Computed values

r2SCAN+rVV10 with HSE06 band edges gives Ga(010) on YVO$_4$(100) (zircon type) an electron injection barrier of 0.335 eV.